According to rev-vdW-DF2, RhCp(CO)2 adsorbed on Rh(211) precovered with 7.9 O per nm² (slab area 1.78 × 10⁻¹⁴ cm² per cell) (remark: the layer rearranges into a higher form than its reference, and a lower one may exist; an adsorbate's ring lies on the surface, and has nearly left its metal) has a nearest-neighbor distance from adsorbate Rh to surface Rh of 2.60 Å, a minimum adsorbate–surface C–Rh distance of 2.01 Å, a longest Rh–C bond in the adsorbed species of 2.31 Å, a Rh–H bond length in the adsorbate of 1.87 Å, a C–H bond length in the adsorbate of 1.16 Å and a largest C-C bond length inside the adsorbate of 1.50 Å.